Calculated properties

Calculations on CrFeRh6 [P4/mmm] with r²SCAN yield a shear modulus of 134 GPa, a Young's modulus of 338 GPa, a Poisson ratio of 0.26, a density of 11.1 g/cm³, a hydrostatic bulk modulus of 238 GPa and a universal anisotropy index of 0.53. Calculations on YIrC [P4_2/mmc] with r²SCAN yield a shear modulus of 64.1 GPa, a Young's modulus of 168 GPa, a Poisson ratio of 0.31, a density of 9.81 g/cm³, a hydrostatic bulk modulus of 120 GPa and a universal anisotropy index of 3.6. Calculations on LaZr9O20 [P1] with r²SCAN yield a shear modulus of 73.2 GPa, a Young's modulus of 196 GPa, a Poisson ratio of 0.34, a density of 5.97 g/cm³, a hydrostatic bulk modulus of 197 GPa and a universal anisotropy index of 1.5. Calculations on ordered LaGe0.5Si0.5 [C2/m] with r²SCAN yield a shear modulus of 40.2 GPa, a Young's modulus of 100 GPa, a Poisson ratio of 0.25, a density of 5.96 g/cm³, a hydrostatic bulk modulus of 64.1 GPa and a universal anisotropy index of 0.82.